Calculated properties

Task: estimate the transition-state theory on HSE06-D3(BJ)//r²SCAN+rVV10 result for the reaction O-H* + Mo(PhEt)2 → O-Mo(PhEt)(PhEt·H)* (Mo(PhEt)2 = bis(ethylbenzene)molybdenum) at a full inhibitor layer of trimethoxy(propyl)silane (bound by Si(nPr)(OMe)3 + H* → SiC5H13O2* + CH4O; 2.8 per nm²), less one molecule per cell, on amorphous SiO2 with 4.1 OH per nm² (1.45 nm² cell, gas at 10 Pa) (remark: not checked against measurements; a spectator ligand has slipped on or left its metal; an unconfirmed saddle; one patch of a glass that a learned potential made; the product can fall back, so it assumes a further step that takes 1 s; the slab has a lower form; with estimated vibrations).
Answer: log10 of the net rate per site in s⁻¹, ignoring competing reactions (150 °C) -22.4, log10 of the net rate per site in s⁻¹, ignoring competing reactions (250 °C) -21.1 and log10 of the net rate per site in s⁻¹, ignoring competing reactions (350 °C) -20.2